We ran r²SCAN on an In atom (bonded to 5 O; 3.90 Å from the defect) at interstitial H (charge +1; as a hydroxyl; nearest metals Zn at 2.5 Å, Zn at 2.6 Å, In at 2.7 Å, In at 2.8 Å and Ga at 2.9 Å) in amorphous In-Ga-Zn-O (In:Ga:Zn = 1:1:2) (remark: not checked against measurements; a learned potential made the glass; includes a lasting rearrangement of the glass; without the cell's charged background, about 0.2 eV higher per unit of positive charge; with the core hole its sign may differ) and found that its ΔEB(In 1s, initial state) with respect to the pristine-film In average is 0.04 eV and its initial-state In 1s core-level binding energy shift relative to the same atom in the defect-free structure is 0.15 eV. When an In atom (bonded to 5 O; to 6 O without the defect; 2.66 Å from the defect) at an O vacancy (charge +2; the missing O was bonded to 1 In and 3 Zn; nearest metals Zn at 2.0 Å, Zn at 2.0 Å, Zn at 2.3 Å, In at 2.7 Å and In at 3.3 Å) in amorphous InZnO_x (In/Zn = 2/1) is calculated with r²SCAN (remark: not checked against measurements; a learned potential made the glass; without the cell's charged background, about 0.2 eV higher per unit of positive charge; with the core hole its sign may differ), the ΔEB(In 1s, initial state) with respect to the pristine-film In average is 0.01 eV and the initial-state In 1s core-level binding energy shift relative to the same atom in the defect-free structure is 0.41 eV. We ran r²SCAN on an In atom (bonded to 5 O; 2.65 Å from the defect) at interstitial H (charge -1; as a hydroxyl; nearest metals Zn at 2.4 Å, In at 2.6 Å, In at 2.6 Å, Zn at 2.8 Å and In at 3.2 Å) in non-crystalline InGaZnO4 (remark: not checked against measurements; a learned potential made the glass; it may ionize in a larger cell; metals trap two of the electrons, and in HSE06 such forms are almost never as stable as charge +1; includes a lasting rearrangement of the glass; without the cell's charged background, about 0.2 eV higher per unit of positive charge; with the core hole its sign may differ) and found that its ΔEB(In 1s, initial state) with respect to the pristine-film In average is 0.12 eV and its initial-state In 1s core-level binding energy shift relative to the same atom in the defect-free structure is 0.29 eV. We ran r²SCAN on an In atom (bonded to 6 O; 3.86 Å from the defect) at interstitial H (charge -1; as H on metal; nearest metals In at 1.9 Å, In at 2.0 Å, Zn at 2.5 Å, Ga at 2.7 Å and Zn at 3.1 Å) in amorphous In-Ga-Zn-O (In:Ga:Zn = 2:2:1) (remark: not checked against measurements; a learned potential made the glass; usually not the lowest form at this charge; includes a lasting rearrangement of the glass; without the cell's charged background, about 0.2 eV higher per unit of positive charge; with the core hole its sign may differ) and found that its ΔEB(In 1s, initial state) with respect to the pristine-film In average is -0.53 eV and its initial-state In 1s core-level binding energy shift relative to the same atom in the defect-free structure is 0.04 eV. When an In atom (with a share of the trapped electrons; neighbours O at 2.17, 2.21, 2.23 and 2.29 Å; nearest metal In at 2.87 Å; 1.83 Å from the defect) at an O vacancy (charge 0; the missing O was bonded to 2 In and 1 Ga; nearest metals In at 1.6 Å, In at 1.8 Å, Ga at 2.2 Å, Ga at 3.6 Å and Ga at 3.7 Å) in amorphous InGaO_x (In/Ga = 1/1) is calculated with r²SCAN (remark: not checked against measurements; a learned potential made the glass; with the core hole its sign may differ), the ΔEB(In 1s, initial state) with respect to the pristine-film In average is 0.21 eV and the initial-state In 1s core-level binding energy shift relative to the same atom in the defect-free structure is 0.42 eV. We ran r²SCAN on an In atom (bonded to 5 O; 3.75 Å from the defect) at an O vacancy (charge +2; the missing O was bonded to 1 In and 3 Zn; nearest metals Zn at 2.2 Å, In at 2.3 Å, Zn at 2.5 Å, Zn at 2.5 Å and Zn at 3.4 Å) in amorphous In-Ga-Zn-O (In:Ga:Zn = 3:1:2) (remark: not checked against measurements; a learned potential made the glass; without the cell's charged background, about 0.2 eV higher per unit of positive charge; with the core hole its sign may differ) and found that its ΔEB(In 1s, initial state) with respect to the pristine-film In average is 0.38 eV and its initial-state In 1s core-level binding energy shift relative to the same atom in the defect-free structure is 0.19 eV. We ran r²SCAN on an In atom (neighbours O at 2.06, 2.13, 2.15, 2.17 and 2.20 Å; nearest metal In at 3.19 Å; 2.5 Å from the defect) at interstitial H (charge +1; as a hydroxyl; nearest metals In at 2.5 Å, In at 2.7 Å, Zn at 2.8 Å, In at 2.9 Å and In at 3.0 Å) in amorphous In-Ga-Zn-O (In:Ga:Zn = 5:1:3) (remark: not checked against measurements; a learned potential made the glass; without the cell's charged background, about 0.2 eV higher per unit of positive charge; with the core hole its sign may differ) and found that its ΔEB(In 1s, initial state) with respect to the pristine-film In average is 0.34 eV and its initial-state In 1s core-level binding energy shift relative to the same atom in the defect-free structure is 0.18 eV. When an In atom (bonded to 6 O; 3.13 Å from the defect) at an O vacancy holding two H (charge +2; as one H on metal and a hydroxyl; the missing O was bonded to 1 In and 3 Zn; nearest metals In at 2.0 Å, Zn at 2.1 Å, Zn at 2.3 Å, Zn at 2.8 Å and Zn at 3.1 Å) in amorphous In-Ga-Zn-O (In:Ga:Zn = 3:1:1) is calculated with r²SCAN (remark: not checked against measurements; a learned potential made the glass; without the cell's charged background, about 0.2 eV higher per unit of positive charge; with the core hole its sign may differ), the ΔEB(In 1s, initial state) with respect to the pristine-film In average is -0.20 eV and the initial-state In 1s core-level binding energy shift relative to the same atom in the defect-free structure is 0.03 eV. When an In atom (bonded to 6 O; 2.76 Å from the defect) at interstitial H (charge -1; as H on metal; nearest metals In at 1.8 Å, In at 2.1 Å, In at 2.8 Å, In at 2.8 Å and In at 2.8 Å) in amorphous In-Ga-Zn-O (In:Ga:Zn = 10:1:1) is calculated with r²SCAN (remark: not checked against measurements; a learned potential made the glass; usually not the lowest form at this charge; without the cell's charged background, about 0.2 eV higher per unit of positive charge; with the core hole its sign may differ), the ΔEB(In 1s, initial state) with respect to the pristine-film In average is -0.36 eV and the initial-state In 1s core-level binding energy shift relative to the same atom in the defect-free structure is 0.19 eV. When an In atom (bonded to 6 O; to 7 O without the defect; 3.23 Å from the defect) at interstitial H (charge -1; as a hydroxyl; nearest metals In at 2.3 Å, Zn at 2.4 Å, In at 2.5 Å, Zn at 2.5 Å and In at 2.7 Å) in amorphous In-Ga-Zn oxide (In:Ga:Zn = 4:1:1) is calculated with r²SCAN (remark: not checked against measurements; a learned potential made the glass; it may ionize in a larger cell; metals trap two of the electrons, and in HSE06 such forms are almost never as stable as charge +1; without the cell's charged background, about 0.2 eV higher per unit of positive charge; with the core hole its sign may differ), the ΔEB(In 1s, initial state) with respect to the pristine-film In average is 0.03 eV and the initial-state In 1s core-level binding energy shift relative to the same atom in the defect-free structure is -0.09 eV. When an In atom (bonded to 5 O; 2.98 Å from the defect) at interstitial H (charge -1; as a hydroxyl; nearest metals Zn at 2.0 Å, In at 2.4 Å, In at 2.7 Å, In at 2.7 Å and In at 3.0 Å) in amorphous InZnO_x (In/Zn = 1/1) is calculated with r²SCAN (remark: not checked against measurements; a learned potential made the glass; metals trap two of the electrons, and in HSE06 such forms are almost never as stable as charge +1; without the cell's charged background, about 0.2 eV higher per unit of positive charge; with the core hole its sign may differ), the ΔEB(In 1s, initial state) with respect to the pristine-film In average is 0.29 eV and the initial-state In 1s core-level binding energy shift relative to the same atom in the defect-free structure is -0.01 eV. We ran r²SCAN on an In atom (bonded to 5 O and 1 H; to 6 O without the defect; 1.80 Å from the defect) at an O vacancy holding two H (charge 0; as two H on metals; the missing O was bonded to 2 In, 1 Ga and 1 Zn; nearest metals In at 1.8 Å, Ga at 2.1 Å, Zn at 2.4 Å, In at 2.4 Å and In at 3.4 Å) in amorphous In-Ga-Zn-O (In:Ga:Zn = 2:3:1) (remark: not checked against measurements; a learned potential made the glass; with the core hole its sign may differ) and found that its ΔEB(In 1s, initial state) with respect to the pristine-film In average is 0.55 eV and its initial-state In 1s core-level binding energy shift relative to the same atom in the defect-free structure is 0.39 eV. When an In atom (bonded to 5 O and 1 H; to 6 O without the defect; 2.03 Å from the defect) at interstitial H (charge -1; as H on metal; nearest metals In at 1.9 Å, In at 2.0 Å, In at 2.7 Å, In at 2.9 Å and In at 3.4 Å) in amorphous In-Zn oxide (In:Zn = 5:1) is calculated with r²SCAN (remark: not checked against measurements; a learned potential made the glass; usually not the lowest form at this charge; includes a lasting rearrangement of the glass; without the cell's charged background, about 0.2 eV higher per unit of positive charge; with the core hole its sign may differ), the ΔEB(In 1s, initial state) with respect to the pristine-film In average is 0.63 eV and the initial-state In 1s core-level binding energy shift relative to the same atom in the defect-free structure is 0.25 eV. When an In atom (neighbours O at 2.11, 2.15, 2.17, 2.23 and 2.25 Å; H at 1.93 Å; nearest metal In at 3.09 Å; 1.93 Å from the defect) at an O vacancy holding one H (charge +1; as H on metal; the missing O was bonded to 2 In and 2 Ga; nearest metals Ga at 2.1 Å, In at 2.2 Å, In at 2.2 Å, Ga at 2.4 Å and In at 3.5 Å) in amorphous In-Ga-Zn-O (In:Ga:Zn = 3:2:1) is calculated with r²SCAN (remark: not checked against measurements; a learned potential made the glass; without the cell's charged background, about 0.2 eV higher per unit of positive charge; with the core hole its sign may differ), the ΔEB(In 1s, initial state) with respect to the pristine-film In average is 0.15 eV and the initial-state In 1s core-level binding energy shift relative to the same atom in the defect-free structure is 0.18 eV. We ran r²SCAN on an In atom (bonded to 5 O; 3.51 Å from the defect) at interstitial H (charge -1; as H on metal; nearest metals In at 1.8 Å, In at 1.9 Å, Ga at 2.8 Å, Ga at 3.2 Å and In at 3.5 Å) in amorphous In-Ga oxide (In:Ga = 3:1) (remark: not checked against measurements; a learned potential made the glass; usually not the lowest form at this charge; without the cell's charged background, about 0.2 eV higher per unit of positive charge; with the core hole its sign may differ) and found that its ΔEB(In 1s, initial state) with respect to the pristine-film In average is 0.27 eV and its initial-state In 1s core-level binding energy shift relative to the same atom in the defect-free structure is -0.16 eV. When an In atom (bonded to 5 O; to 4 O without the defect; 3.18 Å from the defect) at an O vacancy (charge +2; the missing O was bonded to 1 In and 3 Zn; nearest metals Zn at 1.8 Å, Zn at 2.4 Å, Zn at 2.5 Å, Zn at 2.9 Å and In at 3.2 Å) in amorphous In-Ga-Zn-O (In:Ga:Zn = 5:1:6) is calculated with r²SCAN (remark: not checked against measurements; a learned potential made the glass; without the cell's charged background, about 0.2 eV higher per unit of positive charge; with the core hole its sign may differ), the ΔEB(In 1s, initial state) with respect to the pristine-film In average is 0.36 eV and the initial-state In 1s core-level binding energy shift relative to the same atom in the defect-free structure is 0.27 eV. We ran r²SCAN on an In atom (bonded to 6 O; 2.66 Å from the defect) at interstitial H (charge -1; as a hydroxyl; nearest metals In at 2.6 Å, In at 2.7 Å, In at 2.7 Å, In at 2.8 Å and In at 2.9 Å) in amorphous In2O3 (remark: not checked against measurements; a learned potential made the glass; it may ionize in a larger cell; metals trap two of the electrons, and in HSE06 such forms are almost never as stable as charge +1; without the cell's charged background, about 0.2 eV higher per unit of positive charge; with the core hole its sign may differ) and found that its ΔEB(In 1s, initial state) with respect to the pristine-film In average is 0.30 eV and its initial-state In 1s core-level binding energy shift relative to the same atom in the defect-free structure is 0.26 eV. When an In atom (bonded to 6 O; 3.84 Å from the defect) at interstitial H (charge -1; as H on metal; nearest metals Ga at 1.6 Å, In at 2.1 Å, Ga at 2.9 Å, Ga at 3.3 Å and Ga at 3.7 Å) in amorphous In-Ga-Zn-O (In:Ga:Zn = 2:1:1) is calculated with r²SCAN (remark: not checked against measurements; a learned potential made the glass; usually not the lowest form at this charge; includes a lasting rearrangement of the glass; without the cell's charged background, about 0.2 eV higher per unit of positive charge; with the core hole its sign may differ), the ΔEB(In 1s, initial state) with respect to the pristine-film In average is 0.37 eV and the initial-state In 1s core-level binding energy shift relative to the same atom in the defect-free structure is 0.02 eV. We ran r²SCAN on an In atom (bonded to 5 O; 2.78 Å from the defect) at interstitial H (charge -1; as H on metal; nearest metals In at 1.8 Å, Zn at 2.3 Å, In at 2.8 Å, Zn at 3.0 Å and Zn at 3.1 Å) in amorphous In-Ga-Zn oxide (In:Ga:Zn = 4:2:3) (remark: not checked against measurements; a learned potential made the glass; usually not the lowest form at this charge; without the cell's charged background, about 0.2 eV higher per unit of positive charge; with the core hole its sign may differ) and found that its ΔEB(In 1s, initial state) with respect to the pristine-film In average is 0.02 eV and its initial-state In 1s core-level binding energy shift relative to the same atom in the defect-free structure is 0.27 eV. We ran r²SCAN on an In atom (bonded to 6 O; 3.65 Å from the defect) at an O vacancy holding one H (charge -1; as H on metal; the missing O was bonded to 2 In and 2 Zn; nearest metals Zn at 1.8 Å, In at 2.0 Å, In at 2.3 Å, Zn at 2.4 Å and Zn at 3.3 Å) in amorphous In-Zn oxide (In:Zn = 1:3) (remark: not checked against measurements; a learned potential made the glass; it may ionize in a larger cell; metals trap two of the electrons, and in HSE06 such forms are almost never as stable as charge +1; without the cell's charged background, about 0.2 eV higher per unit of positive charge; with the core hole its sign may differ) and found that its ΔEB(In 1s, initial state) with respect to the pristine-film In average is 0.40 eV and its initial-state In 1s core-level binding energy shift relative to the same atom in the defect-free structure is 0.06 eV. When an In atom (with a share of the trapped electrons; neighbours O at 2.04, 2.11, 2.18 and 2.35 Å; nearest metal In at 2.94 Å; 2.14 Å from the defect) at an O vacancy (charge 0; the missing O was bonded to 4 In; nearest metals In at 1.9 Å, In at 2.1 Å, In at 2.2 Å, Ga at 3.3 Å and In at 3.6 Å) in amorphous InGaO_x (In/Ga = 1/2) is calculated with r²SCAN (remark: not checked against measurements; a learned potential made the glass; with the core hole its sign may differ), the ΔEB(In 1s, initial state) with respect to the pristine-film In average is 0.29 eV and the initial-state In 1s core-level binding energy shift relative to the same atom in the defect-free structure is -0.08 eV.